DFT results

formula & system & method & remark & molecular ΔE$_{ads}$ (negative for binding) [eV] \\
\hline
a-SiO$_{2}$ slab with 4.1 surface OH per nm² & MoOF4 adsorbed on a full inhibitor layer of acetic acid (bound by AcOH + OH* → C2H3O2* + H2O; 3.4 per nm²), slab cell with a surface area of 1.45 nm² & ωB97M-V//r2SCAN+rVV10 & not checked against measurements; one patch of a glass that a learned potential made; the slab has a lower form & -1.10 \\
bare W(110) & (cyclopentadienyl)tris(dimethylamido)hafnium adsorbed on a full inhibitor layer of hexafluoroacetylacetone (enol) (bound by Hhfac → C5HO2F6* + ½ H2; 2.0 per nm²), 1.48 nm² cell & optB88-vdW//r2SCAN+rVV10 & not checked against measurements & -1.17 \\
amorphous Si3N4 with 4.3 NH2 and 4.3 NH per nm² & (tert-butyl)phosphine adsorbed, 1.16 nm² cell & HSE06-D3(BJ)//r2SCAN+rVV10 & not checked against measurements; one patch of a glass that a learned potential made; the slab has a lower form & -0.65 \\
clean TiN(100) surface & ethanethiol adsorbed, slab cell with a surface area of 1.16 nm² & RPBE//r2SCAN+rVV10 & not checked against measurements & 0.04 \\
clean Ru(0001) & H2 adsorbed on a full inhibitor layer of bis(dimethylamino)dimethylsilane (bound by SiMe2(NMe2)2 → SiC6H17N2* + ½ H2; 1.9 per nm²), slab cell with a surface area of 1.57 nm² & rev-vdW-DF2//r2SCAN+rVV10 & r2SCAN+rVV10 missed its lab check on layers' densities and losses; the reference surface relaxed to a lower form & -0.05 \\
a-Al$_{2}$O$_{3}$ slab with 7.2 surface OH per nm² & bis(ethylbenzene)molybdenum adsorbed on a full inhibitor layer of bis(dimethylamino)dimethylsilane (bound by SiMe2(NMe2)2 + H* → SiC4H12N* + C2H7N; 1.8 per nm²), less one molecule per cell,, slab cell with a surface area of 1.11 nm² & HSE06-D3(BJ)//r2SCAN+rVV10 & not checked against measurements; crowded by its periodic images; one patch of a glass that a learned potential made; the slab has a lower form & -1.43 \\
a-HfO$_{2}$ slab with 6.7 surface OH per nm² & tetrakis(tert-butoxo)hafnium adsorbed, slab cell with a surface area of 2.39 nm² & optB88-vdW//r2SCAN+rVV10 & not checked against measurements; one patch of a glass that a learned potential made & -2.44 \\